Formula, Case, Method, Remark, Result
"SnH4/hydroxylated α-Al2O3(0001), bridging OH density 15.3 nm⁻²", "undissociated, 0.73 molecules/nm²", HSE06-D3//r2SCAN+rVV10, not checked against measurements, binding energy to the surface (negative if bound) -0.49 eV
α-quartz SiO2(0001) (9.7 geminal silanols per nm²) with adsorbed ClF3, "undissociated, 0.70 molecules/nm²", RPBE-D3//r2SCAN+rVV10, the same calculation in r2SCAN+rVV10 missed its lab check, binding energy to the surface (negative if bound) -0.34 eV
AlHMe2 adsorbed on bare Rh(111), "undissociated, 1.01 molecules/nm²", rev-vdW-DF2, "the same calculation in r2SCAN+rVV10 missed its lab check; counts from the monomer, though the vapour can be largely dimers; at best metastable, as a reacted form is lower in r2SCAN+rVV10", binding energy to the surface (negative if bound) -2.16 eV
HCHO adsorbed on bare RuAl(110), "coverage 1.00 per nm², intact", vdW-DF2, the same calculation in r2SCAN+rVV10 missed its lab check, binding energy to the surface (negative if bound) -0.93 eV
In(acac)3 adsorbed on amorphous InGaZnO4 with 6.9 OH per nm², "undissociated, 0.43 molecules/nm²", ωB97M-V//r2SCAN+rVV10, "not checked against measurements; partly dissociated, with a bond stretched by over 18%; one small patch, and a learned potential made the glass; the surface is metastable, as it has a lower form; a bond of the surface opens", binding energy to the surface (negative if bound) -2.11 eV
AsH3 adsorbed on Si(111) with monolayer CH3 termination of the top Si atoms, "undissociated, 0.87 molecules/nm²", rev-vdW-DF2//r2SCAN+rVV10, not checked against measurements, binding energy to the surface (negative if bound) -0.14 eV
adsorbed cyclo-C(CH3)CH2CH2CH2CH on the (211) surface of iridium, -, rev-vdW-DF2, this method missed its lab check, ΔE_ads (negative for stable adsorption) -2.24 eV; formation energy referenced to gas-phase CH4 and H2 3.01 eV
adsorbed SiO on Ni/Si-terminated NiSi(111), -, rev-vdW-DF2, this method missed its lab check, "ΔE_ads (negative for stable adsorption) -3.12 eV; formation energy (gas-phase references: H2O, SiH4, H2) -1.82 eV"
CH3F adsorbed on Si-terminated tetragonal WSi2(112), -, RPBE//rev-vdW-DF2, the same calculation in rev-vdW-DF2 missed its lab check, "ΔE_ads (negative for stable adsorption) 0.06 eV; formation energy (gas-phase references: CH4, HF, H2) 1.27 eV"
"acetylacetone (enol) adsorbed on aminated monoclinic HfO2(001), with 3.8 bridging NH2 and 3.8 bridging OH per nm²", "undissociated, 0.95 molecules/nm²", ωB97M-V//r2SCAN+rVV10, "not checked against measurements; the surface is metastable, as it has a lower form; at best metastable, as a reacted form is lower in r2SCAN+rVV10", binding energy to the surface (negative if bound) -0.93 eV
benzaldehyde adsorbed on bare TiN(100), "coverage 0.86 per nm², intact", vdW-DF2, the same calculation in r2SCAN+rVV10 missed its lab check, binding energy to the surface (negative if bound) -1.45 eV
"PH3/Mo(110), clean surface", "undissociated, 0.89 molecules/nm²", vdW-DF2, "the same calculation in r2SCAN+rVV10 missed its lab check; at best metastable, as a reacted form is lower in r2SCAN+rVV10", binding energy to the surface (negative if bound) -0.21 eV